Calculated properties

MgCN2 (R-3m) (metal: Mg) was studied in DFT (r2SCAN), where its onset voltage of reduction relative to magnesium equals 0.40 V, its specific capacity for the first step of reduction by magnesium equals 1667 mAh/g, its oxidation potential vs. Mg metal equals 1.51 V and its theoretical Mg capacity of the first oxidation plateau equals 833 mAh/g.